Calculated properties

| crystal | system | functional | remark | result |
|---|---|---|---|---|
| short-circuited Mo(110)/ZrO2(001)/Mo(110) capacitor with a polar Pca2_1 film | 8 cation planes thick, bcc Mo strained to fit the film, abrupt single-domain model, polarization counted from cubic fluorite, with 1/2 O added and 1/2 H added for each outermost cation at its top interface, polarized away from the top interface, at the interface that the polarization points away from | r²SCAN+rVV10 | not checked against measurements | d_int (last cation plane of the film to first plane of the electrode) 3.08 Å; buckling Δz of the first electrode plane 0.42 Å; Q_Bader/A of the electrode's nearer half 7.84 e/nm²; mean Bader charge q_Bader of the film's outermost H -0.45 e; mean Bader charge q_Bader of the film's outermost O -1.22 e; Δz_max of the film's H beyond its outermost cations 2.41 Å |
| short-circuited Mo(110)/Hf0.5Zr0.5O2(001)/Mo(110) capacitor with a polar Pca2_1 film | 8 cation planes thick, ordered alloy, bcc Mo strained to fit the film, abrupt single-domain model, polarization counted from cubic fluorite, with Hf in place of all the outermost cations at its top interface, polarized toward the top interface, at the interface that the polarization points away from | r²SCAN+rVV10 | not checked against measurements | d_int (last cation plane of the film to first plane of the electrode) 2.79 Å; buckling Δz of the first electrode plane 0.27 Å; Q_Bader/A of the electrode's nearer half 3.07 e/nm²; mean Bader charge q_Bader of the film's outermost O -1.24 e; Δz_max of the film's O beyond its outermost cations 1.48 Å |
| short-circuited Ru(0001)/Hf0.5Zr0.5O2(111)/Ru(0001) capacitor with a polar Pca2_1 film | 6 cation planes thick, ordered alloy, hcp Ru strained to fit the film, abrupt single-domain model, polarization counted from cubic fluorite, with Al in place of the metal of the electrode's first plane at its top interface, polarized away from the top interface, at the interface that the polarization points toward | r²SCAN+rVV10 | not checked against measurements | d_int (last cation plane of the film to first plane of the electrode) 2.77 Å; buckling Δz of the first electrode plane 0.16 Å; Q_Bader/A of the electrode's nearer half -0.95 e/nm²; mean Bader charge q_Bader of the film's outermost O -1.27 e; Δz_max of the film's O beyond its outermost cations 0.77 Å |
| TiN/o-Hf0.5Zr0.5O2/TiN stack in short circuit ((001)-oriented Pca2_1 film, Ti-terminated (111) electrodes) | 8 cation planes thick, ordered alloy, rock-salt TiN strained to fit the film, abrupt single-domain model, polarization counted from cubic fluorite, with Nb in place of all the outermost cations and 1/2 O added for each outermost cation at its top interface, polarized toward the top interface, at the interface that the polarization points toward | r²SCAN+rVV10 | not checked against measurements; the film reconstructed here | d_int (last cation plane of the film to first plane of the electrode) 2.51 Å; buckling Δz of the first electrode plane 0.34 Å; Q_Bader/A of the electrode's nearer half 9.11 e/nm²; mean Bader charge q_Bader of the film's outermost O -1.31 e; Δz_max of the film's O beyond its outermost cations 1.35 Å |